1. Zn4InGaO7 (space group P63/mmc, #194), (0001)-plane biaxial strain: +1.2%: MACE-MPA-0 (machine-learned potential) V/N 12.5 Å3/atom
2. lead(II) telluride (space group Fm-3m, #225), external pressure of 4 GPa: PBE v_L (polycrystal) 3.327 km/s, aggregate shear-wave velocity V_S 1.847 km/s, θ_D from the mean sound velocity 192.3 K; vs experimental value: PbTe (NaCl type, Fm-3m) at ambient pressure: longitudinal speed of sound 2900 m/s, transverse speed of sound 1600 m/s; PbTe (cubic, Fm-3m) at ambient pressure: Debye temperature 125 K (single crystal)
3. Mg2HfSiO6 (space group R3, #146), under uniaxial strain of +2.4% in the [0001] direction: PBE average Poisson strain -0.322 %
4. low clinoenstatite magnesium metasilicate, (010)-plane biaxial strain: +0.8%: SevenNet-l3i5 (machine-learned potential) strain-induced change in total energy 0.891 meV atom⁻¹, average in-plane stress (σ_xx + σ_yy)/2 (tensile > 0) 1.633 GPa